Simulation summary

VHfP (space group #62), ion: V, by: vacancy, directions: 1 by a learned potential (on structures that it relaxed and DFT didn't) => activation energy for vanadium migration by the vacancy mechanism along the most favourable path, from a machine-learned interatomic potential 2.11 eV